First-principles data

formula & space group & case & theory & result \\
\hline
K2RbLaI6 & R3 & - & PBEsol & frequency of the lowest Γ-point optical mode (negative values denote imaginary frequencies) 22.21 1/cm \\
TaNb5S6 & P-31m & +3% biaxial strain in the (0001) plane & HISS & frequency of the lowest Γ-point optical mode (negative values denote imaginary frequencies) 33.73 1/cm \\
FeNi2Ag & R-3m & - & r2SCAN & frequency of the lowest Γ-point optical mode (negative values denote imaginary frequencies) 66.39 1/cm \\
CsCl2 & C2/m & - & r2SCAN & frequency of the lowest Γ-point optical mode (negative values denote imaginary frequencies) 20.70 1/cm \\
VNbMo6 & Amm2 & - & PBEsol & frequency of the lowest Γ-point optical mode (negative values denote imaginary frequencies) 178.5 1/cm; electron-phonon coupling constant λ 0.277; electron MFP at 300 K 16.08 nm \\
ZrPdGe & P6_3mc & - & PBEsol & frequency of the lowest Γ-point optical mode (negative values denote imaginary frequencies) 105.7 1/cm; ρab (phonon-limited, 300 K) 45.26 μΩ·cm; c-axis electron-phonon resistivity at 300 K 90.46 μΩ·cm; electron-phonon coupling constant λ 0.308; electron MFP at 300 K 11.55 nm \\
Mo4W5 & P-3m1 & +3% shear strain between [1-100] and [0001] & CHGNet 0.3.0 (machine-learned potential) & frequency of the lowest Γ-point optical mode (negative values denote imaginary frequencies) 63.44 1/cm \\
Cd6S3Se2Te & R3m & - & r2SCAN & frequency of the lowest Γ-point optical mode (negative values denote imaginary frequencies) 19.96 1/cm; average lattice thermal conductivity at 300 K 4.065 W/m-K; κ_lat ⊥ c at 300 K 4.547 W/m-K; κL along the c axis at 300 K 3.101 W/m-K; Tr(κL)/3 at 300 K with zero isotopic mass variance 4.144 W/m-K \\
BaAu3Ga2 & P6/mmm & - & MACE-MPA-0 (machine-learned potential) & frequency of the lowest Γ-point optical mode (negative values denote imaginary frequencies) 34.19 1/cm \\
silicon diselenide & I-42d & at 3 GPa & PBEsol & frequency of the lowest Γ-point optical mode (negative values denote imaginary frequencies) 75.81 1/cm; average lattice thermal conductivity at 300 K 4.743 W/m-K; κ_lat ⊥ c at 300 K 4.072 W/m-K; κL along the c axis at 300 K 6.085 W/m-K; Tr(κL)/3 at 300 K with zero isotopic mass variance 4.930 W/m-K \\
Cs3TaS2Se2 & Fmm2 & +2% biaxial strain in the (001) plane, other dimensions held & PBEsol & frequency of the lowest Γ-point optical mode (negative values denote imaginary frequencies) 32.53 1/cm \\
TiZrMoIr & F-43m & - & PET-OMat-S (machine-learned potential) & frequency of the lowest Γ-point optical mode (negative values denote imaginary frequencies) 157.4 1/cm \\
Cd3Hg2Se5 & I-4m2 & - & r2SCAN & frequency of the lowest Γ-point optical mode (negative values denote imaginary frequencies) 17.18 1/cm \\
TaB2 & Pmmn & - & LDA & frequency of the lowest Γ-point optical mode (negative values denote imaginary frequencies) 143.2 1/cm \\
PtSi4C4Sn & P3m1 & +1% biaxial strain in the (11-20) plane & PET-OMat-S (machine-learned potential) & frequency of the lowest Γ-point optical mode (negative values denote imaginary frequencies) 52.94 1/cm \\
In3GaSe2S2 & R3m & +3% uniaxial strain along [11-20], other dimensions held & PET-OMat-S+D3(BJ) (machine-learned potential) & frequency of the lowest Γ-point optical mode (negative values denote imaginary frequencies) 20.65 1/cm \\
α-Bi2SeO5 & - & -0.8% uniaxial strain along [001] & r2SCAN+D3(BJ) & frequency of the lowest Γ-point optical mode (negative values denote imaginary frequencies) 19.44 1/cm \\
LiBeBi & P6_3mc & - & PBEsol & frequency of the lowest Γ-point optical mode (negative values denote imaginary frequencies) 64.46 1/cm \\
Rb2KPdCl5F & Cm & - & r2SCAN & frequency of the lowest Γ-point optical mode (negative values denote imaginary frequencies) 20.96 1/cm \\
Ti3ReCo2 & P4/mmm & - & HISS & frequency of the lowest Γ-point optical mode (negative values denote imaginary frequencies) 114.7 1/cm \\
Fr4BiAsSb4 & Fmm2 & - & PBEsol & frequency of the lowest Γ-point optical mode (negative values denote imaginary frequencies) 12.62 1/cm \\
RbSrH2F & P4/mmm & on the lattice of RbCaH2F & PET-MAD-S 1.6 (machine-learned potential) & frequency of the lowest Γ-point optical mode (negative values denote imaginary frequencies) -120.8 1/cm \\
HgMg4SSe4 & R3m & - & r2SCAN & frequency of the lowest Γ-point optical mode (negative values denote imaginary frequencies) 22.25 1/cm \\
VIrGe & F-43m & - & CAM-B3LYP & frequency of the lowest Γ-point optical mode (negative values denote imaginary frequencies) 235.3 1/cm \\